Simulation summary

Compound; Symmetry; Case; Theory; Remark; Hole effective mass (harmonic mean over directions) [m_e]
ordered Ga0.4Al0.6P; R3m; -; DFT (r2SCAN); -; 0.314
Ge3N8Si2Sn; Pm; -0.8% strain applied along the [010] axis; DFT (PBEsol); doubtful; 1.722